the aqueous cleavage of the Ge-O bond of Ge(OH)3-OH by F⁻, 3 further explicit waters, etchant at 1 mol/L, an alternative to the lowest path found, associative path by r2SCAN-D4/SMD//B3LYP-D4 (remark: this method missed its lab check) => Gibbs energy barrier at 25 °C (largest rise from the reactants or any minimum reached first) 55.1 kJ/mol
YAl3N4 (Cm), Mo on Y's site, an ordered alloy, in the growth that favours it most, with chemical potentials relative to the elements of 0 eV for Mo and -2.6 eV for Y by r2SCAN with HSE06 band edges (remark: the host itself is unstable; the chemical potentials are unsure; not checked against measurements) => formation energy with Fermi level at valence band top (charge +2) -4.37 eV, formation energy with Fermi level at valence band top (charge +1) -2.34 eV, formation energy with Fermi level at valence band top (charge 0) 0.64 eV, formation energy with Fermi level at valence band top (charge -1) 4.49 eV, formation energy with Fermi level at valence band top (charge -2) 8.49 eV, formation energy with Fermi level in mid gap -0.66 eV
MoO2Cl2 adsorbed on bare Rh(111), coverage 1.01 per nm², intact by r2SCAN+rVV10 (remark: at best metastable, as a reacted form is lower in r2SCAN+rVV10) => net Bader charge on the adsorbate -0.57 e, work function change on adsorption 0.56 eV
lone aluminum adatom on Al(110) by RPBE (remark: the same calculation in r2SCAN+rVV10 missed its lab check on barriers) => hopping diffusion barrier in the easiest direction 0.554 eV, hopping diffusion barrier in the second easiest direction 0.799 eV, barrier for exchange with a surface atom 0.529 eV
amorphous Ga-Zn mixed oxide with a molar Ga-to-Zn ratio of 1:1, Ga atom (bonded to 5 O; 2.40 Å from the defect) at interstitial H (charge -1; as a hydroxyl; nearest metals Ga at 2.4 Å, Ga at 2.5 Å, Zn at 2.5 Å, Ga at 2.7 Å and Ga at 2.9 Å) by HSE06 on r2SCAN geometries (remark: such values missed their lab check; a learned potential made the glass; metals trap two of the electrons, and in HSE06 such forms are almost never as stable as charge +1; includes a lasting rearrangement of the glass) => quadrupole coupling C_Q of ⁷¹Ga -11.0 MHz
BN (No. 216), As interstitial, defect charge -1, concentration 1e20 cm⁻³, carrier-phonon scattering not included by r2SCAN + T-matrix and Boltzmann transport (remark: this method missed its lab check on dopants that give free carriers; the defect's scattering is probably a little low) => lattice thermal conductivity at 300 K (free paths limited by boundaries to 20 nm) 47.8 W/(m K), lattice thermal conductivity at 300 K (free paths limited by boundaries to 100 nm) 97.9 W/(m K), lattice thermal conductivity at 300 K (free paths limited by boundaries to 1000 nm) 155 W/(m K)
AlMe2(OiPr) adsorbed on Si(100)-(2×1), with one OH and one H on each dimer, and every OH on the same side of the row, coverage 0.85 per nm², intact by rev-vdW-DF2//r2SCAN+rVV10 (remark: not checked against measurements; counts from the monomer, though the vapour can be largely dimers) => adsorption energy (negative if bound) -1.56 eV
gaseous Hf(NMe2)(OMe), name: (dimethylamido)(methoxo)hafnium by PBE0-D3(BJ)//ωB97X-D3(BJ) (remark: not checked against measurements; more diffuse functions might bind the anion more) => adiabatic electron affinity 0.19 eV, anion vertical detachment energy 0.37 eV
phosphorus-doped oxide (PSG) with 1 P per 8 Si (Si32P4O74 cell), one Cl2 molecule, site of lowest insertion energy in one supercell, nearest atom of the unperturbed glass 3.14 Å from its center, tightest contact Cl–O 2.94 Å by rev-vdW-DF2 on r2SCAN+rVV10 geometries (remark: not checked against measurements; the glass is a bond-switching model) => solution energy (from the free gas, negative if bound) -0.42 eV
H3PO4-aided aqueous reaction of water with the SiO2 model cluster Si(OSiH3)(OH)F-OSiH3 that breaks the Si–O bond, explicit solvation by 3 further H2O, 1 mol dm⁻³ etchant, by an associative mechanism by ωB97M-V/SMD//B3LYP-D4 (remark: this method missed its lab check) => electronic energy of the third intermediate relative to the separated reactants (adduct) -18.0 kJ/mol, electronic energy of the fourth transition state relative to the separated reactants (Si-O breaks) -17.7 kJ/mol, electronic energy of the product complex relative to the separated reactants -37.0 kJ/mol
tetragonal rutile SnO2, Nb substitutional on Sn complexed with a Zn substitutional on Sn, net charge -1 e by r²SCAN => Bader charge of Sn (one atom 4.7 Å from the defect's centre) 2.58 e, Bader charge of Sn (one atom 4.9 Å from the defect's centre) 2.58 e
Ge (Fd-3m), interstitial H at the coherent twin boundary on (111), charge +1 by r2SCAN (VASP) => Bader charge of H (on the lowest site in the fault) -0.4 e, shortest H-Ge distance (on the lowest site in the fault) 1.668 Å, Bader charge of H (far from the fault) -0.4 e, shortest H-Ge distance (far from the fault) 1.662 Å
SiGe (F-43m) with C on 3.12% of the Ge sites (7.3×10²⁰ cm⁻³), ordered alloy, periodic array of neutral dopants, at the undoped r2SCAN lattice, no spin-orbit coupling by r²SCAN (remark: not checked against measurements; other states lie between the host-like edges) => computed gap between the doped cell's filled and empty bands (at the sampled k-points) 0.621 eV
3C-SiC, Cd substitutional on Si by HSE06 => highest stable charge 1 e, lowest stable charge -2 e
rutile-type TiO2 with 1 Y and 1 V substituted on the Ti sublattice per 8-formula-unit cell, lowest-energy config. found, stress = 0, SG Cm, ideal rutile axes, a ≤ b by r2SCAN+rVV10 (remark: not checked against measurements; functionals give different forms of the rutile cell; the cell is polar, so this may be a frozen ferroelectric's response; undoped rutile TiO2 comes out much too soft; includes local shifts around the defects) => ionic polarization from formal charges 9.9 μC/cm²
Mo substituting for Co at the Σ11 (113)[1-10] symmetric tilt grain boundary in fluorite CoSi2, one solute atom per 0.94 nm² by r²SCAN (remark: not checked against measurements) => segregation energy from a substitutional site in bulk CoSi2 (negative if bound) (most stable site) -1.75 eV